1. InSeBr (space group #62): PBE+D3(BJ) enthalpy of formation -0.68 eV/atom
2. 24R-SiC, +2% biaxial strain in the (0001) plane: GFN1-xTB (tight binding) m_e* 0.61 m_e [observed: unstrained SiC (phase not stated): electron mass = 0.6 m_e]
3. ordered Zr0.5Ti0.5TaIr2Si2 (space group #6), -1% biaxial strain in the (001) plane: GGA-PBE volume per atom 15.0 Å³/atom
4. Al2BN3, ultrathin sheet: HSE06@PBE theoretical bandgap 4.38 eV